Calculated properties

LAK on r2SCAN geometries predicts that an O atom (bonded to 3 Ga at 1.88 to 2.01 Å) in a-Ga-Zn-O (cation ratio Ga:Zn = 5:1) (pristine structure from quench run 4) (remark: such values missed their lab check; a learned potential made the glass) has a C_Q(¹⁷O) of 5.54 MHz.
harmonic transition-state theory on RPBE//rev-vdW-DF2 gives the reaction CH3C(CH3)O* → CH3C(CH2)O* + H* on W(110) a log10 k$_{fwd}$ (s⁻¹) at 200 °C of 8.3, a log10 k$_{fwd}$ (s⁻¹) at 300 °C of 9.1, a log10 k$_{fwd}$ (s⁻¹) at 400 °C of 9.7, a log10 of the reverse rate constant in s⁻¹ at 300 °C, per site at unit coverages of 2.9 and a log10 of the reactive sticking coefficient at 300 °C of -3.0.
G0W0@ωB97X-D3(BJ)//ωB97X-D3(BJ) predicts that gaseous ZrH2F (name: fluorodihydridozirconium) (remark: not checked against measurements) has an IE of occupied level 7, numbered from the top with degenerate levels merged of 37.7 eV, an IE of occupied level 8, numbered from the top with degenerate levels merged of 38.4 eV and an IE of occupied level 9, numbered from the top with degenerate levels merged of 39.3 eV.
RPBE on r2SCAN geometries predicts that Mn on the Ti site in TiSi$_{2}$ (space group Cmcm) (chemical potentials bounded by the elemental phases or spontaneous vacancy formation, competing compounds not considered) (remark: not checked against measurements) has a dissolution energy of Mn from bulk Mn (Ti-rich) of 1.69 eV and a dissolution energy of Mn from bulk Mn (Si-rich) of 0.31 eV.
HSE06 ΔSCF predicts that an added Al atom (bonded to 4 O at 1.75 to 1.85 Å; 0.9 Å into the orthorhombic Hf0.5Zr0.5O2 from the interface) at an O vacancy with 2 Al in place of Zr and Hf beside it (charge 0; 1.2 Å into the orthorhombic Hf0.5Zr0.5O2 from the interface) in a stack of o-Hf$_{0.5}$Zr$_{0.5}$O$_{2}$(100)/a-SiO$_{2}$ heterostructure (remark: atoms' shifts narrowly missed their lab check; one small model of the interface; the alloy is an ordered stand-in) has a core-level Al 2p binding energy (from the valence band maximum of orthorhombic Hf0.5Zr0.5O2, calibrated to one measured line) of 71.79 eV.
HSE06 gives an N atom (bonded to 4 Si at 1.77 to 1.96 Å; 3.4 Å from the defect's centre; 3.6 Å into the amorphous Si3N4 from the interface at the Ga face (0001) of GaN) at an N vacancy (charge +3; 5.3 Å into the amorphous Si3N4 from the interface at the N face (000-1) of GaN) in a stack of polar-oriented GaN with Si$_{3}$N$_{4}$ overlayers (remark: one small model of the interface; includes a wider rearrangement of the stack) a ground-state N partial charge from intrinsic atomic orbitals of -1.02 e.
r2SCAN on HSE06 geometries predicts that Ti on the Al site complexed with Li on the Al site in AlN (charge 0, spin 1/2, about Cs symmetry, nucleus: N with 4 Al at 1.89 to 1.91 Å, 2.88 Å from the atom with the most spin, mean of 2 alike) (remark: in a test radical the isotropic part was over 25% off the all-electron value) has a ¹⁴N Fermi contact hyperfine constant of 4.34 MHz and an axial part b of the ¹⁴N hyperfine interaction (A∥ = a$_{iso}$ + 2b) of 2.64 MHz.
binary-encounter-Bethe (BEB) theory on G0W0 levels//ωB97X-D3(BJ) gives gaseous BrF5 (name: bromine pentafluoride) (remark: not checked against measurements) a total electron impact ionisation cross-section at 200 eV of 8.47 Å², a total electron impact ionisation cross-section at 500 eV of 5.63 Å² and a total electron impact ionisation cross-section at 1000 eV of 3.60 Å².